* AuAg3 [#12], V_Ag^0 (next to 9 Ag and 3 Au), Ag-rich environment, 36 atoms per supercell: vdW-DF-C09 (remark: doubtful: it includes the strain energy of another functional's geometry) defect formation energy 1.30 eV
* Ag9In4 [P-43m], neutral Ag interstitial, 52-atom cell, Ag-rich: r²SCAN (remark: doubtful) defect formation energy 1.35 eV